Calculated properties

When an O atom (neighbours Zn at 1.87 Å (which has 4 O), Zn at 1.89 Å (4 O), Zn at 1.89 Å (5 O); 1.98 Å from the defect) at an O vacancy (charge +2; the missing O was bonded to 1 Ga and 3 Zn; nearest metals Zn at 1.8 Å, Zn at 2.3 Å, Zn at 2.3 Å, Ga at 2.3 Å and Ga at 3.2 Å) in amorphous multicomponent oxide with In, Ga and Zn cations in a mole ratio of 1:1:4 is calculated with r2SCAN meta-GGA (remark: such values missed their lab check; a learned potential made the glass; includes a lasting rearrangement of the glass), the oxygen-17 quadrupolar coupling C_Q is 3.60 MHz and the asymmetry parameter of the nuclear quadrupole interaction is 0.27.

When a freestanding HfO2 membrane with (111) faces and 3 cation layers, derived from the polar oIII polymorph (Pca2_1) (polar along c, both faces bare) is calculated with r2SCAN on r2SCAN+rVV10 geometries (remark: not checked against measurements; includes the effect of the field from its faces' net charge), the surface excess energy per unit area relative to the parent crystal, averaged over both sides is 1.427 J/m2 and the energy with respect to the bulk monoclinic (P21/c) phase is 728.6 meV per cation.